First-principles data

- triclinic Ag₂Ga₂SSe₃ in P1, no. 1, P1 ordering, 58% unlike pairs: PET-OMat-S (machine-learned potential) bulk modulus B_0 47 GPa
- tetragonal NaLaRu₂O₆ in P4/mmm, no. 123: SevenNet-l3i5 (machine-learned potential) bulk modulus B_0 169 GPa
- rhombohedral MgMn₂C in R3m, no. 160: r2SCAN bulk modulus B_0 108 GPa
- orthorhombic TaRhCu₂ in Pmmn, no. 59: SevenNet-l3i5 (machine-learned potential) bulk modulus B_0 186 GPa
- Mn4Ga2GeC in P-3m1: SevenNet-l3i5 (machine-learned potential) bulk modulus B_0 90 GPa
- hexagonal HgZnTe₂ in P6₃mc, no. 186: Stillinger-Weber (force field) bulk modulus B_0 48 GPa
- tetragonal La₂Zn₅Al₃ in P-4m2, no. 115: PET-OMat-S (machine-learned potential) bulk modulus B_0 69 GPa
- ZnTe in R3m: r2SCAN bulk modulus B_0 50 GPa; vs expt.: ZnTe (F-43m): bulk modulus = 50.9 GPa